Simulation summary

We ran GGA-PBEsol on 2H-CuGaO₂ in P6₃/mmc and found that its static dielectric constant ε_0 is 10.5.
We ran GGA-PBEsol on ZnMgO₂ in R3̄m (uniaxial strain ∥ [0001]: -0.75%) and found that its static dielectric constant ε_0 is 15.9.
We ran GGA-PBEsol on CuCsO₂ in Cmcm (remark: doubtful) and found that its static dielectric constant ε_0 is 7.2.
When ZnCd₂S₃ in Imm2 (at p = 6 GPa) is calculated with r²SCAN+D4, the static dielectric constant ε_0 is 8.1.
In the lab, SnSrO3 (perovskite, Pnma) shows a static permittivity of 18 (ceramic, 293 K, at 1 MHz). When cubic SnSrO₃ is calculated with GGA-PBE (remark: doubtful), the static dielectric constant ε_0 is 90.6.
We ran GGA-PBEsol on Li₂ClBr in P3m1 (under biaxial strain of -1% in the (0001) plane) and found that its static dielectric constant ε_0 is 4.7.
Measurements on YLaO3 (Pnma) find a static permittivity of 29 (film, La2O3 and Y2O3 combined 1:1). We ran GGA-PBE on YLaO₃ in P3m1 and found that its static dielectric constant ε_0 is 24.3.
We ran GGA-PBEsol on AlInP₂ in P4̄m2 and found that its static dielectric constant ε_0 is 12.1.
When CdMgTe₂ in P3m1 is calculated with GGA-PBEsol (remark: doubtful), the static dielectric constant ε_0 is 9.4.
When Ca3PbF8 in Pm-3m is calculated with GGA-PBE, the static dielectric constant ε_0 is 11.5.
We ran GGA-PBEsol on TiSi₂C₃ in Cmc2₁ (remark: doubtful) and found that its static dielectric constant ε_0 is 19.3.
When Ca₃PCl₃ perovskite (+1.2% shear deformation between [110] and [001]) is calculated with GGA-PBEsol, the static dielectric constant ε_0 is 10.4.
We ran BLYP on Bi₂Co₂TiZr in P4̄m2 (constrained to the ZrTiCo₂Sb₂ lattice) (remark: doubtful) and found that its static dielectric constant ε_0 is 33.1.
We ran GGA-PBE on SnCO4 in I-4 (+1.2% biaxial strain in the (001) plane) and found that its static dielectric constant ε_0 is 7.7.
We ran GGA-PBE on AlGa₅N₆ in P3m1 and found that its static dielectric constant ε_0 is 10.5.
In experiments on unstrained AlN (wurtzite, P63mc), the static permittivity is 9.14 (300 K, reflectivity). When wurtzite AlN (uniaxial strain ∥ [112̄0]: +3.6%) is calculated with GGA-PBE, the static dielectric constant ε_0 is 9.0.